Simulation summary

According to r2SCAN, Ni₁₅RhGe₄ (P4/mmm) has a 3d-projected local density of states at the Fermi level per eV per nickel atom of 0.78, a 4d-projected local density of states at the Fermi level per eV per rhodium atom of 0.85, a 4s-projected local density of states at the Fermi level per eV per germanium atom of 0.025 and a 4p-projected local density of states at the Fermi level per eV per germanium atom of 0.13.
At the r2SCAN level, ZrPdAu (I4mm) shows a 4d-projected local density of states at the Fermi level per eV per zirconium atom of 0.64, a 4d-projected local density of states at the Fermi level per eV per palladium atom of 0.10 and a 5d-projected local density of states at the Fermi level per eV per gold atom of 0.044.
At the r2SCAN level, Sr₂In₃Al (P3m1) shows a 4d-projected local density of states at the Fermi level per eV per strontium atom of 0.12, a 5s-projected local density of states at the Fermi level per eV per indium atom of 0.011, a 5p-projected local density of states at the Fermi level per eV per indium atom of 0.066 and a 3p-projected local density of states at the Fermi level per eV per aluminum atom of 0.074.
According to r2SCAN, PrIrGe (Pnma) has a 5d-projected local density of states at the Fermi level per eV per praseodymium atom of 0.39, a 5d-projected local density of states at the Fermi level per eV per iridium atom of 0.38, a 4s-projected local density of states at the Fermi level per eV per germanium atom of 0.026 and a 4p-projected local density of states at the Fermi level per eV per germanium atom of 0.23.
According to r2SCAN, Sc₃Hf (Pmm2) has a 3d-projected local density of states at the Fermi level per eV per scandium atom of 0.91 and a 5d-projected local density of states at the Fermi level per eV per hafnium atom of 1.28.
According to r2SCAN, Y₆PdAg₅ (Cmmm) has a 4d-projected local density of states at the Fermi level per eV per yttrium atom of 0.76, a 4d-projected local density of states at the Fermi level per eV per palladium atom of 0.16 and a 4d-projected local density of states at the Fermi level per eV per silver atom of 0.059.
At the r2SCAN level, La4AuGeN (Cmcm) shows a 5d-projected local density of states at the Fermi level per eV per lanthanum atom of 0.22, a 4f-projected local density of states at the Fermi level per eV per lanthanum atom of 0.016, a 5d-projected local density of states at the Fermi level per eV per gold atom of 0.028, a 4s-projected local density of states at the Fermi level per eV per germanium atom of 0.002, a 4p-projected local density of states at the Fermi level per eV per germanium atom of 0.039 and a 2p-projected local density of states at the Fermi level per eV per nitrogen atom of 0.014.
According to r2SCAN, Y₂Ni₃GaSi₄ (P4̄m2) has a 4d-projected local density of states at the Fermi level per eV per yttrium atom of 0.41, a 3d-projected local density of states at the Fermi level per eV per nickel atom of 0.30, a 4s-projected local density of states at the Fermi level per eV per gallium atom of 0.028, a 4p-projected local density of states at the Fermi level per eV per gallium atom of 0.12 and a 3p-projected local density of states at the Fermi level per eV per silicon atom of 0.20.
According to r2SCAN, Mg₂Pd₃Sn₃ (P6₃/mcm) has a 4d-projected local density of states at the Fermi level per eV per palladium atom of 0.18, a 5s-projected local density of states at the Fermi level per eV per tin atom of 0.14 and a 5p-projected local density of states at the Fermi level per eV per tin atom of 0.44.
At the r2SCAN+U level, NaV₂Cl₆ (C2/m) shows a 3d-projected local density of states at the Fermi level per eV per vanadium atom of 1.19 and a 3p-projected local density of states at the Fermi level per eV per chlorine atom of 0.065.
At the r2SCAN level, Fe₃Pd₄Pt (Pmma) shows a 3d-projected local density of states at the Fermi level per eV per iron atom of 0.47, a 4d-projected local density of states at the Fermi level per eV per palladium atom of 0.21 and a 5d-projected local density of states at the Fermi level per eV per platinum atom of 0.32.
According to r2SCAN, Ru2PtGa4 (I4/mmm) has a 4d-projected local density of states at the Fermi level per eV per ruthenium atom of 0.67, a 5d-projected local density of states at the Fermi level per eV per platinum atom of 0.31, a 4s-projected local density of states at the Fermi level per eV per gallium atom of 0.054 and a 4p-projected local density of states at the Fermi level per eV per gallium atom of 0.24.
At the r2SCAN level, Cu₂Ta₃S₆ (Cmc2₁) shows a 3d-projected local density of states at the Fermi level per eV per copper atom of 0.13, a 5d-projected local density of states at the Fermi level per eV per tantalum atom of 0.63 and a 3p-projected local density of states at the Fermi level per eV per sulfur atom of 0.087.
According to r2SCAN, cubic antiperovskite Ni₃CuN has a 3d-projected local density of states at the Fermi level per eV per nickel atom of 0.83, a 3d-projected local density of states at the Fermi level per eV per copper atom of 0.075 and a 2p-projected local density of states at the Fermi level per eV per nitrogen atom of 0.42.
According to r2SCAN, YCo2ZnGe2 (P-3m1) has a 4d-projected local density of states at the Fermi level per eV per yttrium atom of 0.44, a 3d-projected local density of states at the Fermi level per eV per cobalt atom of 0.94, a 3d-projected local density of states at the Fermi level per eV per zinc atom of 0.014, a 4s-projected local density of states at the Fermi level per eV per germanium atom of 0.025 and a 4p-projected local density of states at the Fermi level per eV per germanium atom of 0.22.
At the r2SCAN level, Au₅Ge₂Sb₂ (C2/m) shows a 5d-projected local density of states at the Fermi level per eV per gold atom of 0.12, a 4s-projected local density of states at the Fermi level per eV per germanium atom of 0.098, a 4p-projected local density of states at the Fermi level per eV per germanium atom of 0.57, a 5s-projected local density of states at the Fermi level per eV per antimony atom of 0.045 and a 5p-projected local density of states at the Fermi level per eV per antimony atom of 0.50.
According to r2SCAN, La₂ScIr₄Ge₃ (P4̄m2) has a 5d-projected local density of states at the Fermi level per eV per lanthanum atom of 0.62, a 4f-projected local density of states at the Fermi level per eV per lanthanum atom of 0.082, a 3d-projected local density of states at the Fermi level per eV per scandium atom of 0.55, a 5d-projected local density of states at the Fermi level per eV per iridium atom of 0.35, a 4s-projected local density of states at the Fermi level per eV per germanium atom of 0.036 and a 4p-projected local density of states at the Fermi level per eV per germanium atom of 0.35.
At the r2SCAN level, LaAg₃Ga (Cm) shows a 5d-projected local density of states at the Fermi level per eV per lanthanum atom of 0.92, a 4f-projected local density of states at the Fermi level per eV per lanthanum atom of 0.093, a 4d-projected local density of states at the Fermi level per eV per silver atom of 0.043, a 4s-projected local density of states at the Fermi level per eV per gallium atom of 0.044 and a 4p-projected local density of states at the Fermi level per eV per gallium atom of 0.46.
At the r2SCAN+rVV10 level, Ag₂GeSbTe₄ (P2/m) shows a 5p-projected local density of states at the Fermi level per eV per tellurium atom of 0.35.
At the r2SCAN level, Ba₂Au₇Ge (P4̄m2) shows a 5d-projected local density of states at the Fermi level per eV per barium atom of 0.29, a 5d-projected local density of states at the Fermi level per eV per gold atom of 0.065, a 4s-projected local density of states at the Fermi level per eV per germanium atom of 0.042 and a 4p-projected local density of states at the Fermi level per eV per germanium atom of 0.51.
At the r2SCAN level, Ti₅AlTe₂ (I4/mcm) shows a 3d-projected local density of states at the Fermi level per eV per titanium atom of 1.22, a 3p-projected local density of states at the Fermi level per eV per aluminum atom of 0.14, a 5s-projected local density of states at the Fermi level per eV per tellurium atom of 0.008 and a 5p-projected local density of states at the Fermi level per eV per tellurium atom of 0.070.
According to r2SCAN, CoRh2Zn (Fm-3m) has a 3d-projected local density of states at the Fermi level per eV per cobalt atom of 1.15, a 4d-projected local density of states at the Fermi level per eV per rhodium atom of 0.89 and a 3d-projected local density of states at the Fermi level per eV per zinc atom of 0.022.
At the r2SCAN level, Sr₄Au₃Al (Pmm2) shows a 4d-projected local density of states at the Fermi level per eV per strontium atom of 0.71, a 5d-projected local density of states at the Fermi level per eV per gold atom of 0.057 and a 3p-projected local density of states at the Fermi level per eV per aluminum atom of 1.12.
According to r2SCAN, Li₄BaAg₂ (P4₂/mnm) has a 5d-projected local density of states at the Fermi level per eV per barium atom of 1.26 and a 4d-projected local density of states at the Fermi level per eV per silver atom of 0.031.
At the r2SCAN level, ZrMnFe (Pm) shows a 4d-projected local density of states at the Fermi level per eV per zirconium atom of 0.60, a 3d-projected local density of states at the Fermi level per eV per manganese atom of 0.51 and a 3d-projected local density of states at the Fermi level per eV per iron atom of 0.43.
According to r2SCAN, BaCuAlGe2 (I-4m2) has a 5d-projected local density of states at the Fermi level per eV per barium atom of 0.17, a 3d-projected local density of states at the Fermi level per eV per copper atom of 0.085, a 3p-projected local density of states at the Fermi level per eV per aluminum atom of 0.090, a 4s-projected local density of states at the Fermi level per eV per germanium atom of 0.048 and a 4p-projected local density of states at the Fermi level per eV per germanium atom of 0.22.
According to r2SCAN, NiPd₄Al₅ (P4/mmm) has a 3d-projected local density of states at the Fermi level per eV per nickel atom of 0.47, a 4d-projected local density of states at the Fermi level per eV per palladium atom of 0.19 and a 3p-projected local density of states at the Fermi level per eV per aluminum atom of 0.27.
According to r2SCAN, YHf₂B₆ (P6/mmm) has a 4d-projected local density of states at the Fermi level per eV per yttrium atom of 0.31, a 5d-projected local density of states at the Fermi level per eV per hafnium atom of 0.33 and a 2p-projected local density of states at the Fermi level per eV per boron atom of 0.063.
According to r2SCAN, TiPt₁₄Cu (P4/mmm) has a 3d-projected local density of states at the Fermi level per eV per titanium atom of 0.63, a 5d-projected local density of states at the Fermi level per eV per platinum atom of 1.12 and a 3d-projected local density of states at the Fermi level per eV per copper atom of 0.33.
At the r2SCAN level, YScTa2Ge2 (P4mm) shows a 4d-projected local density of states at the Fermi level per eV per yttrium atom of 0.47, a 3d-projected local density of states at the Fermi level per eV per scandium atom of 0.52, a 5d-projected local density of states at the Fermi level per eV per tantalum atom of 0.43, a 4s-projected local density of states at the Fermi level per eV per germanium atom of 0.005 and a 4p-projected local density of states at the Fermi level per eV per germanium atom of 0.064.
According to r2SCAN, Hf2Zn3Ga (Pmm2) has a 5d-projected local density of states at the Fermi level per eV per hafnium atom of 0.87, a 3d-projected local density of states at the Fermi level per eV per zinc atom of 0.017, a 4s-projected local density of states at the Fermi level per eV per gallium atom of 0.006 and a 4p-projected local density of states at the Fermi level per eV per gallium atom of 0.14.
According to r2SCAN, Sr₄AuN (I4₁/a) has a 4d-projected local density of states at the Fermi level per eV per strontium atom of 0.35, a 5d-projected local density of states at the Fermi level per eV per gold atom of 0.026 and a 2p-projected local density of states at the Fermi level per eV per nitrogen atom of 0.16.